Formula; Symmetry; Case; Theory; Remark; Result
PtRh2(0001) slab; P-3m1; 13.2 Å thick; TM; -; average DOS within approximately ±0.2 eV of the Fermi level 1.732 states/eV per atom
MgZnSe2; Cmmm; -; TASK; -; CBM effective mass 0.24 m_e
PtCoFe(100) slab; I4mm; 6.7 Å thick; MACE-MPA-0 (machine-learned potential); -; γ_surf 2.07 J m-2
CdZnMg2S4; Cm; -; hybrid DFT (HSE06); doubtful: it includes the strain energy of another functional's geometry; ΔHf -1.18 eV atom⁻¹
In3ScN4; R3m; -; DFT (r2SCAN); -; "computed max. energy gap near EF 0.706 eV; computed energy of the lowest unoccupied state relative to the highest occupied state 0.706 eV"
TaBi2NaO6; R3; Zr_{Ta} center, sublattice concentration 1/4; hybrid DFT (HSE06); -; substitutional energy 0.75 eV
α-MoNiO4; -; Cr_{Ni} center (site 2 of 2), sublattice concentration 1/4; vdW-DF-cx+U; -; "net spin magnetization integrated over the cell 8 μ_B; largest local spin magnetic moment μ_spin 2.837 μ_B"
full-Heusler AlFeCo2; -; In_{Co} center, sublattice concentration 1/16; vdW-DF2; -; "spin polarisation of the electronic states near the Fermi level -44.02 %; net spin magnetization integrated over the cell 38.38 μ_B; largest local spin magnetic moment μ_spin 2.653 μ_B"
Al5In2P2As5; Cm; Hg_{In} center (next to 4 As), sublattice concentration 1/6; r2SCAN+rVV10; doubtful; substitutional energy 1.50 eV
MnCuTe2; P-4m2; Cd_{Mn} center, doped with 25% cadmium; DFT (r2SCAN); -; "average DOS within approximately ±0.4 eV of the Fermi level 0.541 states/eV per atom; spin polarisation of the electronic states near the Fermi level 37.42 %; largest local spin magnetic moment μ_spin 4.345 μ_B"
CuGe2As3; Imm2; (100) surface, 5.9 Å film; DFT (r2SCAN); -; γ_surf 0.67 J m-2
Cd2Hg4S3Se3; Cm; -; DFT-PBEsol; -; ΔHf -0.33 eV atom⁻¹
RuLi3O4; P2/c; V_{Li} (q = 0) center (site 1 of 3), 32 atoms/cell; hybrid DFT (HSE06); -; "computed max. energy gap near EF 1.454 eV; computed energy of the lowest unoccupied state relative to the highest occupied state 1.454 eV; net spin magnetization integrated over the cell 1 μ_B; largest local spin magnetic moment μ_spin 1.713 μ_B"
CrPO5; -; Si_{P} center in a sheet, sublattice concentration 1/4; hybrid DFT (HSE06); -; net spin magnetization integrated over the cell 3 μ_B
CaPdIn; P31m; neutral H interstitial, 27-atom cell, from the pure elements; MS-B86bl; doubtful: it includes the strain energy of another functional's geometry; E_f 0.00 eV
HfFeGe; P4/nmm; (100) surface, 9.6 Å film; DFT (r2SCAN); -; "average DOS within approximately ±0.2 eV of the Fermi level 0.635 states/eV per atom; spin polarisation of the electronic states near the Fermi level -12.50 %; largest local spin magnetic moment μ_spin 2.765 μ_B"
Hf2MgC; P63/mmc; Cd_{Mg} center, sublattice concentration 1/8; SOGGA; -; average DOS within approximately ±0.4 eV of the Fermi level 0.628 states/eV per atom
AuRuTi2; P4/mmm; Hf_{Ti} center, sublattice concentration 1/16; DFT-PBEsol; -; average DOS within approximately ±0.4 eV of the Fermi level 0.909 states/eV per atom
MoMgF5; C2/c; V_{F} (q = 0) center (site 3 of 3), 28-atom simulation cell, with respect to the elemental phases; DFT (r2SCAN); not the ground state; E_f 5.84 eV
Mg2Pt4Pd2B; -; (101) film, about 9 Å thick ({111} on the underlying cubic axes), with Ag for the outermost Mg; DFT-PBEsol; -; "average nearest-neighbor distance 2.230 angstrom; vertical height h between the lowest and highest atoms 7.120 angstrom; distance from a substituent to the closest unsubstituted atom of the slab 2.815 angstrom"
AuSb(110) slab; Fm-3m; 4.0 Å thick; DFT-PBEsol; -; γ_surf 0.79 J m-2
BaSnS3; Pnma; -; DFT-PBEsol; -; "threshold energy for strong absorption (10 per micrometer) 2.355 eV; R at 589 nm 26.52 %; refractive index n (λ = 589 nm) 3.063; absorption index k at 589 nm 0.406; refractive index n (λ = 193 nm) 1.772; absorption index k at 193 nm 2.330"
In2TeSe; R-3m; -; MACE-MPA-0 (machine-learned potential); -; ΔHf -0.38 eV atom⁻¹
fluorite-type Sn2Pt; -; Au_{Pt} center, sublattice concentration 1/8; DFT (r2SCAN); -; substitutional energy 1.34 eV